Calculated properties

1. Sn2Pb2STe2Se [Pm]: r2SCAN+rVV10 ρ 6.962 g/cm³, mean nearest-neighbour distance 2.807 Å, lattice parameter along the a axis 4.650 Å, unit cell dimension b 4.336 Å, lattice parameter c 12.04 Å, β (conventional cell) 90.59 degrees
2. Ga4NP2As [Pmm2]: PET-OMat-S (machine-learned potential) (remark: without LO-TO splitting) maximum zone-center phonon frequency (no LO-TO splitting) 445 1/cm